DFT results

rSCAN predicts that Nb3 O8 V1 [Pmmm, No. 47] has a magnetic moment per atom of 0.3 μB per atom.
MS-B86bl predicts that Co1 Fe1 Pd6 [P4/mmm, No. 123] (biaxially strained by -1.5% in the (001) plane) has a magnetic moment per atom of 0.9 μB per atom.
r²SCAN gives Co3 Cu5 [P4/mmm, No. 123] an E_f of 0.1 eV/atom.
PET-OMat-S (machine-learned potential) predicts that Au6 Sn5 [C2/c, No. 15] has an E_f of -0.2 eV/atom.